First-principles data

Task: estimate the Boltzmann equation in r²SCAN, with Sr's mass set to 24.3 result for SrTi(PO4)2 (C2/c, monoclinic) (temperature: 300, grain: 20, mass of: Sr, mass: 24.3).
Answer: mean LTC at 300 K and 20 nm grain size from BTE calculations with the r2SCAN meta-GGA after changing one element's atomic mass 2.12 W/m·K

Task: estimate the Boltzmann equation in r²SCAN, with Mg's mass set to 112.4 result for MgBe2Se3 (Cc, monoclinic) (temperature: 300, grain: 20, mass of: Mg, mass: 112.4).
Answer: mean LTC at 300 K and 20 nm grain size from BTE calculations with the r2SCAN meta-GGA after changing one element's atomic mass 2.21 W/m·K

Task: estimate the Boltzmann equation in r²SCAN, with Be's mass set to 65.4 result for Zn3BeS4 (I-42m) (temperature: 300, grain: 20, mass of: Be, mass: 65.4).
Answer: mean LTC at 300 K and 20 nm grain size from BTE calculations with the r2SCAN meta-GGA after changing one element's atomic mass 3.49 W/m·K

Q: What does Boltzmann equation in r²SCAN+rVV10, with S's mass set to 74.9 give for HgGa4As4S (I-4) (temperature: 300, grain: 20, mass of: S, mass: 74.9)?
A: The mean LTC at 300 K and 20 nm grain size from BTE calculations with the r2SCAN meta-GGA after changing one element's atomic mass is 1.23 W/m·K.